crystal; symmetry; case; method; remark; result
zinc-blende SiGe; F-43m; -; rev-vdW-DF2; -; harmonic mean of the directional hole effective masses 0.133 m₀
Sr3Hf2ZrO9; P4/mmm; +1.5% biaxial strain in the (001) plane; r2SCAN; doubtful; harmonic mean of the directional hole effective masses 1.296 m₀
tetragonal GeSc2Se2Te2; I-4m2, No. 119; (001)-plane biaxial strain: +2%, cell clamped out of plane; mBJ; -; harmonic mean of the directional hole effective masses 0.279 m₀
monoclinic tantalum vanadium oxide (Ta3VO10); Pm, No. 6; -; PBEsol+U; doubtful; harmonic mean of the directional hole effective masses 2.290 m₀
ferroelectric lithium metaniobate; -; -; PBE; -; harmonic mean of the directional hole effective masses 1.895 m₀
orthorhombic ZrSnHf2Si4O16; Immm, No. 71; (001) in-plane biaxial strain of -3.6%; r²SCAN+D3(BJ)-ATM; -; "harmonic mean of the directional hole effective masses 1.575 m₀; energy relative to the unstrained structure 42.83 meV atom⁻¹; mean in-plane stress σ∥ (positive = tensile) -19.55 GPa"
lead monoselenide (PbSe); -; atomically thin sheet; PBE; -; harmonic mean of the directional hole effective masses 0.132 m₀
ScSbSeTe2; P21/m; -; PBE+D3(BJ); -; harmonic mean of the directional hole effective masses 0.361 m₀